First-principles data

GeSiC3 [Imm2], at 5 GPa / DFT-PBEsol / density of states within about 0.2 eV of the Fermi energy 0.078 states/eV per atom
tetragonal Co2Hf2InIr2Zn [P-4m2] / DFT (LDA) (remark: doubtful: it relaxed to a cell whose proportions differ from the given one's by over 8%) / density of states within about 0.2 eV of the Fermi energy 0.346 states/eV per atom / largest local magnetic moment (spin contribution) 0.000 μ_B
trigonal C2CrIn2Zr3 [P3m1] / AM05 / density of states within about 0.2 eV of the Fermi energy 0.400 states/eV per atom / near-E_F spin polarization 27.49 % / largest local magnetic moment (spin contribution) 1.941 μ_B
IrO2 [R-3m] / r2SCAN+D3(BJ) / density of states within about 0.2 eV of the Fermi energy 0.851 states/eV per atom / average Fermi velocity 2.416 10⁵ m/s
tetragonal Cr5Ta4Ti [P4/mmm] / DFT-PBEsol / density of states within about 0.2 eV of the Fermi energy 1.222 states/eV per atom
tetragonal GePd2V [I4/mmm] / DFT-PBEsol (remark: not the ground state) / density of states within about 0.2 eV of the Fermi energy 0.790 states/eV per atom / average Fermi velocity 2.545 10⁵ m/s / near-E_F spin polarization 52.40 % / largest local magnetic moment (spin contribution) 1.164 μ_B
orthorhombic Ge4NbTi2Zr3 [Amm2], -0.8% (100) biaxial strain / r2SCAN-L / density of states within about 0.2 eV of the Fermi energy 0.823 states/eV per atom
hexagonal AuCuP2Sr2 [P-6m2] / MS0 / density of states within about 0.2 eV of the Fermi energy 0.148 states/eV per atom